Simulation summary

When the In(101)/RhSi(001) interface is calculated with r2SCAN+rVV10, the interfacial cleavage energy is 1.86 J/m2, the interfacial work of adhesion (bounded above by 2γ of the metal) is 1.03 J/m2, the contact angle (CA) is 0 deg and the equilibrium interface separation d<sub>eq</sub> is 2.15 angstrom.
We ran r2SCAN with HSE06 band edges on a film of Sr<sub>5</sub>Si<sub>3</sub> on Si(001), with Er segregated at the interface (remark: this method failed its lab check; 4f levels left out) and found that its n-SBH is 0.23 eV and its p-SBH is 0.89 eV.
When Cu<sub>3</sub>Al(100) (Pmmn) deposited on Ta<sub>2</sub>N(0001) (P-31m) is calculated with r2SCAN+rVV10, the work of separation (WoS) is 4.37 J/m2, the smallest cross-interface atomic separation is 2.53 angstrom and the contact potential difference V<sub>CPD</sub> is -0.02 eV.
When R-3c Al2O3(0001) on P-6m2 WN(0001) is calculated with r2SCAN+rVV10 (remark: an idealized interface; this method failed its lab check), the relaxed-ion interfacial 1/C is -2.7 m²/F and the relaxed-ion EOT penalty is -0.9 angstrom.
We ran r2SCAN with HSE06 band edges on a film of YPd<sub>3</sub> on O-terminated diamond(001) (remark: this method failed its lab check) and found that its n-SBH is 4.14 eV and its p-SBH is 1.15 eV.
We ran r2SCAN+rVV10 on Co(0001) on YSi(111) (CrB structure) (remark: this method failed its lab check) and found that its interfacial cleavage energy is 2.97 J/m2, its interfacial work of adhesion (bounded above by 2γ of the metal) is 2.97 J/m2 and its contact angle (CA) is 80 deg.
When Ag(110) (Fm-3m) deposited on Nb<sub>3</sub>S<sub>4</sub>(10-10) (P6<sub>3</sub>/m) is calculated with r2SCAN+rVV10, the work of separation (WoS) is 1.27 J/m2, the smallest cross-interface atomic separation is 2.59 angstrom and the contact potential difference V<sub>CPD</sub> is 0.55 eV.
When Ta<sub>2</sub>O<sub>5</sub>(100) (C2/c) deposited on CaMg<sub>2</sub>As<sub>2</sub>(0001) (P-3m1) is calculated with r2SCAN+rVV10, the work of separation (WoS) is 1.23 J/m2, the smallest cross-interface atomic separation is 1.98 angstrom and the dipole potential step across the interface is 0.82 eV.